DFT results

Q: What does r2SCAN give for TiCu2O4 in C2/m?
A: The mass per unit volume is 5.23 g/cm³, the E_compound − E_competing phases is 193 meV/atom and the cohesive energy per atom is 5.08 eV atom⁻¹.

Task: estimate the revTPSS result for Al2Mn2Ca in I4/mmm.
Answer: mass per unit volume 3.66 g/cm³ and N(E_F) 0.63 per eV per atom